DFT results

La4Te2Se2H3F in Cm, #8; DFT (PBEsol); heat of formation -1.79 eV per atom